First-principles data

1. bare Mo(110), H2 adsorbed on a full inhibitor layer of acetylacetone (enol) (bound by Hacac → C5H7O2* + ½ H2; 3.3 per nm²), 1.54 nm² cell: r2SCAN+rVV10 closest-contact distance r_min from adsorbate H to surface H 2.52 Å, net charge of the adsorbed molecule by Bader charge analysis 0.00 e
2. H-terminated Si(100)-(2×1), one H per surface dimer atom, butylphosphonic acid adsorbed, 1.18 nm² supercell: r2SCAN+rVV10 closest-contact distance r_min from adsorbate H to surface H 1.70 Å
3. AlN(0001) with 3/4 ML NH2 and 1/4 ML NH3 on the top-layer Al atoms, aniline adsorbed, 1.00 nm² supercell: r2SCAN+rVV10 (remark: the polar slab has an unscreened field) closest-contact distance r_min from adsorbate H to surface H 2.30 Å, net charge of the adsorbed molecule by Bader charge analysis 0.02 e
4. a-Si3N4 with 4.3 NH2/nm² and 4.3 NH/nm², bis(cyclopentadienyl)cobalt adsorbed, 1.16 nm² supercell: r2SCAN+rVV10 (remark: one patch of a glass that a learned potential made; the slab has a lower form) closest-contact distance r_min from adsorbate H to surface H 2.15 Å, net charge of the adsorbed molecule by Bader charge analysis -0.01 e
5. α-cristobalite SiO2(101) with 4.9 Si-H per nm², tricarbonyl(trimethylenemethane)ruthenium adsorbed, 1.63 nm² cell: r2SCAN+rVV10 closest-contact distance r_min from adsorbate H to surface H 2.33 Å, net charge of the adsorbed molecule by Bader charge analysis -0.01 e
6. a-Al2O3 with a surface OH coverage of 7.2 per nm², Ge2H6 adsorbed, 1.11 nm² supercell: r2SCAN+rVV10 (remark: includes a surface proton's move; one patch of a glass that a learned potential made; the slab has a lower form) closest-contact distance r_min from adsorbate H to surface H 1.88 Å, net charge of the adsorbed molecule by Bader charge analysis 0.02 e
7. NH-covered TiN(111) with one group on every site that the next nitrogen layer would occupy, bis(ethylcyclopentadienyl)ruthenium adsorbed, 0.93 nm² supercell: r2SCAN+rVV10 closest-contact distance r_min from adsorbate H to surface H 1.94 Å, net charge of the adsorbed molecule by Bader charge analysis -0.01 e
8. Cu2O(100) with 5.6 bridging OH per nm² (a model of copper's native oxide), H2 adsorbed on a full inhibitor layer of 3-hexyne (bound by hexyne + H* → C6H11*; 2.8 per nm²), 1.43 nm² cell: r2SCAN+rVV10 closest-contact distance r_min from adsorbate H to surface H 2.24 Å, net charge of the adsorbed molecule by Bader charge analysis 0.00 e